| Formula | Space group | Case | Method | Remark | Result |
|---|---|---|---|---|---|
| Ti14W4B4C17 | P-3m1 | - | r2SCAN | - | magnetic moment per atom 0.00 μB per atom |
| Ba2SrCaU4Pt8 | Cmm2 | - | r2SCAN | - | magnetic moment per atom 0.00 μB per atom |
| Sr20Ag33 | C2/m, #12 | - | r²SCAN+rVV10 | - | ΔEf -0.23 eV per atom |
| Ga2W6N9 | P-62m, #189 | - | r2SCAN | - | bulk modulus B0 175 GPa |
| MnFeNi4Rh2 | I4/mmm | - | r2SCAN | - | atomic volume 12.0 Å³/atom |
| ZrTaIr2SnSb | P-4m2, #115 | (112) face | PBEsol | - | vacuum work function 4.35 eV |
| MgZnSi2O6 | R3, #146 | - | r2SCAN | - | bulk modulus B0 254 GPa |
| Na3BO4 | P21/c | - | HSE06 | - | magnetic moment per atom 0.00 μB per atom |
| LiZn6RuMo16O56 | P1 | - | r2SCAN | - | ρ 3.37 g/cm3; energy relative to the most stable decomposition products 71 meV/atom; cohesive energy Ec 5.27 eV per atom |
| KBiTiO4 | P21/c | - | r²SCAN+rVV10 | - | ΔEf -2.41 eV per atom |
| RbNbSe2 | P63/mmc | - | r²SCAN+rVV10 | - | atomic volume 23.7 Å³/atom |
| KGeTaO5 | P21/c, #14 | - | HSE06 | - | calculated minimum vertical gap between the valence and conduction bands 5.61 eV |
| CeNiCu | Pnma, #62 | - | PBEsol | - | magnetic moment per atom 0.00 μB per atom |
| NiCuZn2 | P4/mmm, #123 | - | r2SCAN | - | ρ 8.73 g/cm3; energy relative to the most stable decomposition products 9 meV/atom; cohesive energy Ec 3.05 eV per atom; electronic DOS g(EF) 0.40 per eV per atom |
| RbHgF3 | Pnma, #62 | - | HSE06 | - | calculated energy band gap 2.58 eV |
| Ta8Ni3Al13 | R-3m | - | r2SCAN | - | spin polarization P of the electric current (P < 0 for minority spin) 0.00 %; minimum plasma energy ħω_p over all directions 2.38 eV; max. eigenvalue of the ωp tensor 2.46 eV; ρ0λ 32.4 10⁻¹⁶ Ω m²; resistivity–mean free path product along the most favorable axis 30.7 10⁻¹⁶ Ω m²; (ρλ)_max (worst axis) 33.3 10⁻¹⁶ Ω m² |
| Zr3TaC4 | Cmmm, #65 | - | r2SCAN | - | ρ 8.35 g/cm3; energy relative to the most stable decomposition products 1 meV/atom; cohesive energy Ec 7.89 eV per atom; electronic DOS g(EF) 0.19 per eV per atom |
| AgAl4O7 | C2/m, #12 | - | PBEsol | - | atomic volume 10.4 Å³/atom |
| Ba2HgSe2 | P4/nmm, #129 | (001) face | r²SCAN+rVV10 | may be polar | surface energy 0.27 J m⁻² |
| KIn3Ta3WO12 | Cm, #8 | - | r2SCAN | - | ΔEf -2.40 eV per atom |
| MnPtGe | P-62m, #189 | - | r2SCAN | - | bulk modulus B0 140 GPa |
| Zr3Ta2N6 | R-3m, #166 | - | r2SCAN | - | ρ 8.90 g/cm3; cohesive energy Ec 6.98 eV per atom; electronic DOS g(EF) 0.349 per eV per atom |
| Pb3ZrTi2O12 | P2/c, #13 | - | HSE06 | - | calculated energy band gap 1.90 eV |
| ThVB2 | Pnma, #62 | - | r2SCAN | - | largest site-resolved magnetic moment 1.63 μ_B; saturation magnetization 0.00 T; magnitude of the spin polarisation P at the Fermi energy 0.00 %; ferromagnetic stabilization energy relative to the lowest competing magnetic order -98 meV per magnetic atom |